First-principles data

According to scalar-relativistic r2SCAN, a pair of neutral Rh and Pd atoms in vacuum (lowest state identified, atoms colliding head-on, vs. initial relative kinetic energy) (remark: not checked against measurements) has a distance of closest approach (at 1 eV) of 1.859 Å, a distance of closest approach (at 3 eV) of 1.770 Å, a distance of closest approach (at 10 eV) of 1.607 Å, a distance of closest approach (at 30 eV) of 1.401 Å, a distance of closest approach (at 100 eV) of 1.149 Å and a distance of closest approach (at 300 eV) of 0.919 Å.
At the scalar-relativistic CCSD(T) level, a pair of neutral Cs and Tl atoms in vacuum (lowest state identified, atoms colliding head-on, vs. initial relative kinetic energy) (remark: not checked against measurements) shows a distance of closest approach (at 300 eV) of 1.059 Å, a distance of closest approach (at 1000 eV) of 0.792 Å and a distance of closest approach (at 3000 eV) of 0.580 Å.
At the scalar-relativistic ωB97M-V level, a pair of neutral Mo and Bi atoms in vacuum (lowest state identified, atoms colliding head-on, vs. initial relative kinetic energy) (remark: not checked against measurements) shows a distance of closest approach (at 300 eV) of 1.003 Å, a distance of closest approach (at 1000 eV) of 0.749 Å and a distance of closest approach (at 3000 eV) of 0.547 Å.
At the scalar-relativistic Hartree-Fock level, a pair of neutral B and K atoms in vacuum (lowest state identified, atoms colliding head-on, vs. initial relative kinetic energy) (remark: not checked against measurements) shows a distance of closest approach (at 1 eV) of 2.026 Å, a distance of closest approach (at 3 eV) of 1.740 Å, a distance of closest approach (at 10 eV) of 1.316 Å, a distance of closest approach (at 30 eV) of 1.009 Å, a distance of closest approach (at 100 eV) of 0.739 Å and a distance of closest approach (at 300 eV) of 0.4928 Å.